First-principles data

Compound	System	Theory	Remark	Result
F_O defect in a-In-Zn-O (In/Zn = 1/1)	charge -1, as a fluoride ion, with two electrons trapped near it, with F bonded to Zn at 1.97 Å, Zn at 2.07 Å, In at 2.44 Å	DFT (r2SCAN)	a learned potential made the glass; in a larger cell the conduction band may take its electrons; the ion has left its site, so it's more like an interstitial near a neutral vacancy	highest harmonic wavenumber of the defect's atoms, with the host held 352 cm-1; Bader charge of that F -0.81 e
a-InGaO (In:Ga = 1:1)	O atom (bonded to 1 In and 2 Ga at 1.82 to 2.20 Å), defect-free, quenched sample 2	LAK on r²SCAN geometries	such values missed their lab check; a learned potential made the glass	quadrupole coupling C_Q of ¹⁷O 4.04 MHz
bare Mo(110)	intact adsorbed MeSH, coverage 0.89 per nm²	r²SCAN on r²SCAN+rVV10 geometries	at best metastable, as a reacted form is lower	work function with the adsorbate 3.82 eV
an isolated pair of neutral He and Se atoms	lowest electronic state found, relative to the separate atoms	scalar-relativistic LDA	not checked against measurements	interaction energy (0.07 Å apart) 8232.2 eV; interaction energy (0.1 Å apart) 4821.9 eV; interaction energy (0.125 Å apart) 3359.2 eV; interaction energy (0.15 Å apart) 2441.7 eV; interaction energy (0.2 Å apart) 1394.0 eV; interaction energy (0.25 Å apart) 860.5 eV
4H-silicon carbide	(As<sub>Si</sub>–V<sub>C</sub>) defect complex, 4H polytype, charge +2, spin 1/2, on the hexagonal site of C and the hexagonal site of Si, about C3v symmetry, nucleus: Si with 4 C at 1.87 to 1.90 Å, 3.15 Å from the atom with the most spin, mean of 3 alike	r²SCAN on HSE06 geometries	the isotropic part lacks core polarization	isotropic ²⁹Si hyperfine coupling a -11.9 MHz; axial ²⁹Si hyperfine coupling b (A∥ = a + 2b) -2.00 MHz
a-InZnO (In:Zn = 2:1)	O atom (bonded to 2 In and 2 Zn; 2.76 Å from the defect) at an O vacancy holding two H (charge 0; as two H on metals; the missing O was bonded to 2 In and 2 Zn; nearest metals In at 2.1 Å, Zn at 2.2 Å, Zn at 2.3 Å, In at 2.3 Å and Zn at 3.3 Å)	HSE06 on r²SCAN geometries	such values missed their lab check; a learned potential made the glass; the sign means little, as η is near 1	quadrupole coupling C_Q of ¹⁷O 1.59 MHz
bare (0001) face of cobalt	reaction Hacac → C5H7O2* + H* (by C-H scission; Hacac = acetylacetone (enol)), 0.84 nm² cell	RPBE//r²SCAN+rVV10	not checked against measurements	reaction energy (from the separated reactants to the adsorbed products, with the surface annealed) 0.62 eV
amorphous InGaZnO4 with 6.9 OH per nm²	reaction O-H* + O-W(NtBu)2(NMe2)* → (O)2W(NtBu)2* + HNMe2 (later ligand exchange; following O-H* + W(NtBu)2(NMe2)2 → O-W(NtBu)2(NMe2)* + HNMe2; the grafted W is bonded to one O and one OH of the surface), 1.16 nm² cell	ωB97M-V//r²SCAN+rVV10	r2SCAN+rVV10 missed its lab check on barriers; one patch of a glass that a learned potential made	activation barrier 1.16 eV; reverse barrier (from the adsorbed products) 0.51 eV